crystal  space group  case  functional  remark  result
unsupported 2-cation-layer (001) slab cleaved from ferroelectric o-HfO2 (Pca21)  -  polar axis along c, 2 × (O → 2 F) per face per 26 Å² cell, face polarity as cut  HSE06 on r2SCAN+rVV10 geometries  not checked against measurements; the film left that phase as it relaxed, and what it became depends on the search  surface excess energy per unit area, averaged over the top and bottom surfaces and referenced to the crystal and free HF and H2O at 0 K -1.461 J m⁻²; relative energy (references: monoclinic P21/c bulk, free HF and free H2O, 0 K) -1122.5 meV per cation; vacuum level step across the film (positive-polarization side minus negative-polarization side) 0.00 eV
wurtzite ZnO containing 16.7 at.% magnesium relative to total cations  -  (0001) epitaxial film, +1% biaxial strain, alloy modeled by one Zn40Mg8O48 SQS  r2SCAN+rVV10  the same calculation in HSE06 missed its lab check  calculated bandgap energy (counting any defect levels) 1.63 eV
gas-phase reaction AlMe2(NEtMe) → AlMe2(NHMe) + C2H4  -  -  transition-state theory on PBE0-D3(BJ)//ωB97M-V  not checked against measurements  log10(k∞/s⁻¹) at 200 °C -18.4; log10(k∞/s⁻¹) at 300 °C -12.8; log10(k∞/s⁻¹) at 400 °C -8.8
N-adatom 2×2 surface of GaN(0001), covered with H  -  reaction GaCl3(g) + H* → GaCl2* + HCl(g) (exchange with a surface group; the molecule's Cl atom bonds to the surface group's H atom, and the rest of the molecule stays on the surface) at a surface N adatom, 1.05 nm² simulation cell  transition-state theory on rev-vdW-DF2//r2SCAN+rVV10  not checked against measurements; the products lie above the transition state; the saddle may be that of another motion  log10 of the number of barrier crossings per second per free site from the gas at 1 Torr, 1100 °C 2.2; log10 k_ads→TS (k in s⁻¹) at 700 °C -0.8; log10 k_ads→TS (k in s⁻¹) at 900 °C 1.8; log10 k_ads→TS (k in s⁻¹) at 1100 °C 3.6
reaction Al(N(CH3)2)I* → Al(N(CH3)2)* + I* on Al-terminated θ-CuAl2(001)  -  -  rev-vdW-DF2  the surface itself rearranges  Al-I bond length in the transition state (breaking bond) 4.11 Å; imaginary frequency of the transition state (magnitude, rigid slab) 25 cm⁻¹; ZPVE correction to the forward barrier height -0.02 eV
gaseous diethylzinc (ZnEt2)  -  Zn atom (bonded to 2 C), isolated-molecule calculation  r2SCAN+rVV10  -  Zn-C bond distance 1.93 Å
AlCl4 adsorbed on the Al-terminated Al3Ta(110) surface  -  -  rev-vdW-DF2  -  minimum bond length from adsorbed-species aluminum to surface tantalum 2.76 Å; shortest bond from adsorbate Al to surface Al 2.96 Å; minimum bond length from adsorbed-species chlorine to surface aluminum 2.35 Å; r_max(Al–Cl), adsorbate-internal bonds 2.43 Å
diamond cubic Si  Fd-3m  Ga on Si's site next to interstitial Cu, in its lowest form at each charge  hybrid DFT (HSE06)  -  relaxation volume in charge state 0 8.8 Å³; slope of the defect formation energy versus biaxial strain in the (001) plane (tensile positive) for charge state 0 -68 meV/%; lowest slope of formation energy vs. tensile strain among defect orientations, uniaxial stress along [110], charge 0 -36 meV/%; dE_f/dε for uniaxial stress ∥ [110] (ε > 0 in tension, q = 0, max. over orientations) -28 meV/%
pristine surface of amorphous InGaZnO4  -  C atom (bonded to 3 H and N; one of 10 alike) of intact adsorbed Ta(NMe2)5, θ = 0.86 nm⁻²  r2SCAN on r2SCAN+rVV10 geometries  one small patch, and a learned potential made the glass; partly dissociated, with a bond stretched by over 18%; at best metastable, as a reacted form is lower; a bond of the surface opens  Bader effective charge of carbon in the ground state 0.36 e; q_Bader(C) with the core hole (hole charge included) -0.75 e; ΔN_Bader of the adsorbate (core-hole state minus ground state, overestimates charge transfer) 0.14; highest minus lowest initial-state C 1s core-level shift (CLS) among like atoms 0.54 eV
isolated neutral Cr–Ga diatomic system  -  lowest state found, E(AB) − E(A) − E(B)  scalar-relativistic MP2  not checked against measurements; less sure, as one determinant describes the pair poorly  V(r = 1.2 Å) 38.12 eV
Ge-doped polar orthorhombic Hf0.5Zr0.5O2 (Pca2₁) with Ge on 3.12% of cation sites  -  fully relaxed at zero stress, one Zr16Hf15GeO64 special quasirandom structure, uniform switching path that exchanges the polar and spacer layers  r2SCAN+rVV10  another path to the same state is lower  V/N_cation at the transition state 35.54 Å³; calculated bandgap energy (at the transition state) 4.71 eV
Al,Ce-codoped polar orthorhombic (Pca2_1) HfO2 with Al on 12.5% and Ce on 6.25% of the cation sites and compensating vacancies on 3.12% of the O sites  -  fully relaxed (zero stress), one Hf26Al4Ce2O62 SQS realization, single ferroelectric domain, Voigt axes 1 ∥ long lattice vector and 3 ∥ P counted from fluorite  DFT (LDA)  not checked against measurements  elastic stiffness constant C44 78 GPa; elastic stiffness constant C55 51 GPa; elastic stiffness constant C66 95 GPa
Mo/TaN/Mo sandwich with bcc (110) leads and ~5 Å of melt-quenched TaN  -  lowest-energy structure of 3 small-cell samples, stack written from bottom to top, close-packed directions parallel  DFT (r2SCAN)  this method missed its lab check; a learned potential made the glass; the film has reacted with the leads; it has moments that may be an artifact  rigid W_sep at the weakest rigid cut 5.84 J m⁻²; relaxed work of separation at the weakest unrelaxed cut 4.58 J m⁻²; W_sep (rigid), lower Mo to TaN 6.41 J m⁻²; W_sep (rigid), TaN to upper Mo 5.84 J m⁻²
β-Si3N4(0001) with 6.0 OH/nm² and 6.0 NH/nm²  -  reaction N-H* + HfI4 → N-HfI3* + HI, 1.50 nm² periodic slab model  r2SCAN+rVV10  not checked against measurements; other bonds change too; the slab has a lower form  energy change of reaction from isolated reactants to adsorbed products -0.03 eV; E(separated products) − E(separated reactants) 0.34 eV; gaseous product desorption energy 0.37 eV
electron-induced dipolar dissociation of gaseous RuO2F into F⁻ and RuO2⁺  -  -  PBE0-D3(BJ)//ωB97X-D3(BJ)  not checked against measurements  thermochemical onset at 0 K 10.73 eV
the gas-phase dissociation WCl5(NHMe2)⁺ → WCl4(NHMe2)⁺ + Cl  -  -  ωB97M-V//ωB97X-D3(BJ)  not checked against measurements; far from the other functionals  energy of dissociation at 0 K 1.93 eV